Formula	Symmetry	System	Functional	Remark	Result	expt.
SnIn2ZnO6	R3	-	r²SCAN	-	formation energy from the elements -1.8 eV atom⁻¹	-
monolayer W0.25Mo0.75Te2 stacked on monolayer WSe2	-	-	r²SCAN+rVV10 with HSE06 band edges	this method failed a lab check: barrier for holes	VBO (WSe2 − W0.25Mo0.75Te2) -0.201 eV	-
cubic CsPbBr3(110)/cubic Cu2O(110) interface	-	-	r²SCAN+rVV10	-	minimum atom–atom distance between film and substrate 2.24 angstrom	-
orthorhombic Rb2PtS2(001)/orthorhombic YAlO3(001) interface	-	-	r²SCAN+rVV10	-	work of separation (WoS) 0.347 J m-2; minimum atom–atom distance between film and substrate 2.83 angstrom; interfacial dipole energy -0.657 eV	-
Al2O3–PdZr interface	-	-	r²SCAN	a learned potential made the glass	Φm,vac (separated metal slab) 3.54 eV; W_sep (unrelaxed) 2.79 J m-2	-
Fm-3m Al(100) on P21/c BaO2H2(001)	-	-	r²SCAN+rVV10	this method failed a lab check: work of separation	work of separation (WoS) 0.728 J m-2	-
Ge/MgS on Ge(110)	-	-	HSE06 with spin–orbit coupling	this method failed a lab check: barrier for electrons	CBO (MgS − Ge) 0.501 eV	-
monolayer CdPSe3 stacked on monolayer InSe	-	-	r²SCAN+rVV10	-	binding energy per unit area 11.9 meV/Å²; d_interlayer 3.52 angstrom; interface dipole potential step -0.0461 eV	-
cubic NbC(100)/orthorhombic BeAl2O4(100) interface, lattice match 2	-	-	r²SCAN+rVV10	this method failed a lab check: work of separation	work of separation (WoS) 1.32 J m-2	-
1L-SnO/TiS2	-	-	r²SCAN+rVV10 with HSE06 band edges	this method failed a lab check: a barrier's change between two contacts, against spectra	Ec − EF at the interface 3.22 eV; EF − Ev at the interface 0.768 eV	-
Ni(111)–Y2Si2O7(110) interface	-	-	r²SCAN+rVV10	this method failed a lab check: a work of adhesion's change between two substrates	interfacial cleavage energy 1.21 J m-2; work of adhesion (limited to the metal's work of cohesion) 1.21 J m-2; wetting angle 121 degrees	-
HfO2–Ta3Pb interface	-	-	r²SCAN with HSE06 band edges	a learned potential made the glass; doubtful	EF − Ev at the interface 3.69 eV	-
Fd-3m HfW2(111) on Fm-3m Cu(111), fit 2	-	-	r²SCAN+rVV10	-	work of separation (WoS) 4.26 J m-2; minimum atom–atom distance between film and substrate 2.51 angstrom; work function difference (HfW2 minus Cu) 0.323 eV	-
cubic Al(111) on cubic Ar(111)	-	-	r²SCAN+rVV10 with HSE06 band edges	this method failed a lab check: a barrier's change between two metals on one substrate	Ec − EF at the interface 3.46 eV; EF − Ev at the interface 6.95 eV	-
Cmce BaB2Se6(001) on Pnma GeSe(001)	-	-	r²SCAN+rVV10 with HSE06 band edges	-	VBO (BaB2Se6 − GeSe) -0.985 eV; CBO (BaB2Se6 − GeSe) 0.274 eV	-
Al3Os on amorphous HfO2	-	-	r²SCAN	a learned potential made the glass	Φm,vac (separated metal slab) 4.06 eV; W_sep (unrelaxed) 2.20 J m-2	-
Yb/BeTe(001) metal-semiconductor junction	-	-	r²SCAN	-	interface energy -2.12 J m-2	-
MoSeTe on HfSSe	-	-	r²SCAN+rVV10 with HSE06 band edges	unreliable, as it has next to no gap	CBO (MoSeTe − HfSSe) 1.29 eV	-
Cr2O3	R-3c	(0001) surface	r²SCAN	-	E_surf 1.9 J m-2	-
P-6m2 WN(10-10) on Fm-3m Co2FeSi(100)	-	-	r²SCAN+rVV10	-	work of separation (WoS) 3.41 J m-2; minimum atom–atom distance between film and substrate 2.05 angstrom; work function difference (WN minus Co2FeSi) 0.761 eV	-
Fm-3m Pt(111) on Pm-3m ThRh3(111)	-	-	r²SCAN+rVV10	-	work of separation (WoS) 4.04 J m-2; minimum atom–atom distance between film and substrate 2.57 angstrom; work function difference (Pt minus ThRh3) 1.91 eV	-
cubic Ag(100)/tetragonal ZnAl2Se4(001) interface	-	-	r²SCAN+rVV10	-	minimum atom–atom distance between film and substrate 2.56 angstrom; interfacial dipole energy -1.09 eV	-
rhombohedral PtCoO2(01-12)/TiSi2(001) (Cmcm) interface	-	-	r²SCAN+rVV10	-	work of separation (WoS) 2.78 J m-2; minimum atom–atom distance between film and substrate 1.72 angstrom; work function difference (PtCoO2 minus TiSi2) 0.397 eV	-
InAs–Al0.375In0.625As heterointerface, pseudomorphic on In0.81Al0.19As(001)	-	-	HSE06 with spin–orbit coupling	-	CBO (Al0.375In0.625As − InAs) 0.491 eV; VBO (InAs − Al0.375In0.625As) 0.196 eV; computed energy gap of InAs 0.313 eV; computed energy gap of Al0.375In0.625As 0.999 eV	-
W(100) (Im-3m) on orthorhombic Si2CN4(100)	-	-	r²SCAN+rVV10 with HSE06 band edges	this method failed a lab check: a barrier's change between two metals on one substrate	Ec − EF at the interface 2.84 eV; EF − Ev at the interface 2.93 eV	-
P4132 Ta3Al2C(110) on I4/mmm TiAl3(101)	-	-	r²SCAN+rVV10	-	work of separation (WoS) 3.62 J m-2; minimum atom–atom distance between film and substrate 2.46 angstrom; work function difference (Ta3Al2C minus TiAl3) -0.384 eV	-
Ni(111) on ZrO2(111) (baddeleyite structure)	-	-	r²SCAN+rVV10 with HSE06 band edges	-	Ec − EF at the interface 1.53 eV	Ni on ZrO2: Schottky barrier for electrons 3.2 eV (ALD film on (100) Si, internal photoemission)
P63/mmc YCuO2(10-10) on C2/m Gd3BiO3(001)	-	-	r²SCAN+rVV10	-	work of separation (WoS) 1.04 J m-2; minimum atom–atom distance between film and substrate 2.22 angstrom; interfacial dipole energy 0.934 eV	-
orthorhombic ZrGe2(001) on tetragonal AgAlTe2(101)	-	-	r²SCAN+rVV10 with HSE06 band edges	this method failed a lab check: a barrier's change between two metals on one substrate	Ec − EF at the interface 0.831 eV; EF − Ev at the interface 1.13 eV	-
cubic CaF2(110)/orthorhombic AlGaN2(100) [wurtzite (11-20)] heterojunction	-	-	r²SCAN+rVV10 with HSE06 band edges	-	VBO (CaF2 − AlGaN2) -4.33 eV; CBO (CaF2 − AlGaN2) 0.769 eV	-
cubic Co2FeAl(110)/orthorhombic CaSnO3(001) interface	-	-	r²SCAN+rVV10	-	minimum atom–atom distance between film and substrate 1.85 angstrom; interfacial dipole energy 1.28 eV	-
hexagonal Mg(0001)/orthorhombic Sb2Se3(100) interface	-	-	r²SCAN+rVV10	this method failed a lab check: work of separation	work of separation (WoS) 1.80 J m-2	-